Simulation summary

1. gaseous CoCp(C2H4)2, name: (cyclopentadienyl)bis(ethylene)cobalt: binary-encounter-Bethe (BEB) theory on Hartree-Fock orbitals with an ωB97M-V threshold (remark: not checked against measurements; Hartree-Fock's electronic state may differ from DFT's) total cross section for ionization by electron impact at 50 eV 22.0 Å², total cross section for ionization by electron impact at 70 eV 23.7 Å², total cross section for ionization by electron impact at 100 eV 23.5 Å², total cross section for ionization by electron impact at 200 eV 19.4 Å², total cross section for ionization by electron impact at 500 eV 11.8 Å², total cross section for ionization by electron impact at 1000 eV 7.27 Å²
2. gaseous Ta(OEt)2, name: diethoxotantalum: binary-encounter-Bethe (BEB) theory on Hartree-Fock orbitals with an ωB97M-V threshold (remark: not checked against measurements; Hartree-Fock's electronic state may differ from DFT's; a ground state's spin is unsure) total cross section for ionization by electron impact at 50 eV 17.7 Å², total cross section for ionization by electron impact at 70 eV 18.8 Å², total cross section for ionization by electron impact at 100 eV 18.3 Å², total cross section for ionization by electron impact at 200 eV 14.7 Å², total cross section for ionization by electron impact at 500 eV 8.74 Å², total cross section for ionization by electron impact at 1000 eV 5.33 Å²